Simulation summary

crystal; symmetry; case; theory; remark; result
Au3Cu; #47; (1 1 0) surface, film thickness 4.1 Å; PBEsol; -; DOS near EF (about ±0.2 eV) 0.344 states/eV per atom
TiW2NbO8; -; (010) surface slab, approximately 10 Å thick, indexed in the ordered unit cell, with S on the outermost O sites; optPBE-vdW; -; DOS near EF (about ±0.2 eV) 0.499 states/eV per atom
AuCu2Zn; -; (100) surface slab, roughly 8 Å in thickness, outermost Au sites occupied by Pd; HSE06; doubtful; DOS near EF (about ±0.2 eV) 0.328 states/eV per atom
Au5Ag; #65; -; PBEsol+D3(BJ); -; DOS near EF (about ±0.2 eV) 0.282 states/eV per atom
Sc5HfN6; #12; (0 1 0) surface, film thickness 14.2 Å; PBEsol; -; DOS near EF (about ±0.2 eV) 0.169 states/eV per atom
YNi2Cu4; I4/mmm; (101) surface, 7.6 Å film; HSE06; -; DOS near EF (about ±0.2 eV) 0.394 states/eV per atom
IrSnSe4; #12; -; r²SCAN+D3(BJ)-ATM; -; DOS near EF (about ±0.2 eV) 0.633 states/eV per atom
DyAgPb; #186; -; r2SCAN; -; "DOS near EF (about ±0.2 eV) 1.669 states/eV per atom; spin polarization near the Fermi level -90.93 %; max. atomic spin moment ms 4.671 Bohr magnetons"